PBEsol on HSE06 geometries gives the phosphorus-oxygen pair ($\mathrm{P_{Si}}$–$\mathrm{O_{C}}$) in 4H-SiC in #186 (4H polytype, charge +2, spin 1/2, on the hexagonal site of C and the quasi-cubic site of Si, about Cs symmetry, nucleus: C with 4 Si at 1.87 to 1.90 Å, 4.57 Å from the atom with the most spin, mean of 2 alike) an A$_{iso}$(¹³C) of 13.6 MHz, an axial component b of the carbon-13 hyperfine tensor (A∥ = a + 2b) of 1.84 MHz and a net spin within the atom's Voronoi cell of 0.019 electrons.
r²SCAN on HSE06 geometries gives O on C's site next to a vacancy of C in C in Fd-3m (charge -2, spin 1, about Cs symmetry, nucleus: C with 3 C at 1.49 to 1.50 Å, with the most spin) (remark: in a test radical the isotropic part was over 25% off the all-electron value) an A$_{iso}$(¹³C) of 151 MHz and an axial component b of the carbon-13 hyperfine tensor (A∥ = a + 2b) of 30.6 MHz.